AuLi3S2 [Ibam] by r2SCAN => effective electron mass in the a direction 0.38 m_e, electron effective mass me* along the b direction 0.45 m_e, electron effective mass along the c axis 0.47 m_e
Bi2Te [I41/amd] by r2SCAN+rVV10 => G 21.6 GPa, modulus of elasticity 56.4 GPa, Poisson ratio 0.31, theoretical density 8.69 g/cc, B 47.0 GPa, universal anisotropic index 0.46
ZrSe2S [P21/m] by r2SCAN+rVV10 => average Bader volume per Zr atom 12.8 Å3, average Bader volume per Se atom 27.2 Å3, average Bader volume per S atom 26.6 Å3
Ga3CuLa3Ge2 [P-62m] by r2SCAN => Vzz(La) 7.06 ×10²¹ V/m², electric field gradient asymmetry η at the lanthanum nucleus 0.33, magnitude of CQ(La) 35.2 MHz, highest zero-field quadrupole resonance frequency of the La nuclei 7.45 MHz, Vzz(Cu) -1.62 ×10²¹ V/m², electric field gradient asymmetry η at the copper nucleus 0.00
AuPd9Mn2 [P4/mmm] by r2SCAN => PDOS(EF) of manganese 3d orbitals per eV per atom of Mn 0.15, PDOS(EF) of palladium 4d orbitals per eV per atom of Pd 0.92, PDOS(EF) of gold 5d orbitals per eV per atom of Au 0.14
ZnIn2O4 [Pnma] by r2SCAN => rate of change of the band gap with pressure 11.0 meV/GPa, calculated volume deformation potential of the band gap aV -1.22 eV, calculated dE_g^dir/d ln V -1.19 eV, B 111 GPa
Rh6SrSi3As [P-6m2] by r2SCAN => product of resistivity and electron mean free path along the least favourable axis 20.3 ×10⁻¹⁶ Ω m²
GaIrTi4 [C2/m] by r2SCAN => mean atoms-in-molecules (AIM) charge on Ti 0.81 e, mean atoms-in-molecules (AIM) charge on Ir -2.07 e, mean atoms-in-molecules (AIM) charge on Ga -1.05 e
VCdNaO4 [Cmcm] by r2SCAN shifted to the HSE06 gap => static index of refraction (electronic only) 1.94, high-frequency dielectric constant ε∞ 3.74, refractive index at 589 nm 1.98, double refraction at long wavelengths 0.084, double refraction for 589 nm light 0.095, V-number 27
Ga2ZnMg4 [R-3m] by r2SCAN => interband ε2 at 3 eV 15, interband ε2 at 5 eV 2.0
IrNiLa2 [Amm2] by r2SCAN => mean atoms-in-molecules (AIM) charge on La 1.29 e, mean atoms-in-molecules (AIM) charge on Ni -0.94 e, mean atoms-in-molecules (AIM) charge on Ir -1.65 e
KAgSbBr5 [C2/c] by r2SCAN+rVV10 => K 3p orbital occupancy per atom 6.0, occupied K 3p band center relative to the valence band maximum -12.81 eV, Ag 4d orbital occupancy per atom 9.9, occupied Ag 4d band center relative to the valence band maximum -2.19 eV, Sb 5s orbital occupancy per atom 2.0, occupied Sb 5s band center relative to the valence band maximum -7.78 eV
Ru2SrBaSi2 [P4mm] by r2SCAN+rVV10 => magnitude of CQ(Sr) 20.3 MHz, highest zero-field quadrupole resonance frequency of the Sr nuclei 3.38 MHz, Vzz(Ru) 10.1 ×10²¹ V/m², electric field gradient asymmetry η at the ruthenium nucleus 0.05, magnitude of CQ(Ru) 112 MHz, highest zero-field quadrupole resonance frequency of the Ru nuclei 33.5 MHz
Sc4AsTe3 [I4/mmm] by r2SCAN => reflectance at 450 nm 30 %, reflectance at 550 nm 26 %, reflectance at 633 nm 20 %, reflectance at 650 nm 19 %
TaZrSe4 [P2/m] by r2SCAN+rVV10 => volume per atom 23.6 Å³ per atom
ScEr2K3Se6 [C2/m] by r2SCAN+rVV10 => electron effective mass me* along the b direction 0.53 m_e, effective mass of electrons at an angle of 3° to the crystallographic a axis 0.55 m_e, electron effective mass at 3° from the normal to the ab plane 0.93 m_e
Ni4Sc3B4C3 [I4/mmm] by r2SCAN => lightness (L*) 76, a* -1, CIE b* 4, chroma (C*ab) 4
Ti2Sc2O5Se2 [I4/mmm] by r2SCAN => G 38.9 GPa, modulus of elasticity 91.1 GPa, Poisson ratio 0.17, theoretical density 4.13 g/cc, B 25.5 GPa, universal anisotropic index 6.0
PtRhW [Imm2] by r2SCAN (remark: metallic, and in good metals electrons carry most of the heat) => electronic thermal conductivity from the Wiedemann–Franz law at 300 K 61 W/m·K, K/G 2.04, longitudinal sound velocity 5.34 km s⁻¹, transverse sound velocity 2.91 km s⁻¹, average speed of sound 3.24 km s⁻¹, θD 394 K, κL,min 1.0 W/m·K
Y2AgIn2 [C2/m] by r2SCAN => unscreened Drude ħω_p 2.82 eV, minimum unscreened ħω_p over polarizations 2.20 eV, first (lowest) plasmon energy 11.95 eV, plasmonic quality factor −ε1/ε2 at 633 nm 0.21, solar absorptivity of the opaque material 46 %, luminous transmittance of a 10 nm thick film 40 %
glaserite-type Tl2MoO4 [P-3m1] by r2SCAN (remark: elastically unstable) => theoretical density 6.83 g/cc
Mn3W2Si [R-3m] by r2SCAN => magnitude of ms(Mn) with SOC 1.93 Bohr magnetons
UPd2Na2Se4 [C2/m] by r2SCAN => density of electronic states at εF 0.27 per eV per atom
Y4CSe3 [Cmmm] by r2SCAN => B0 88 GPa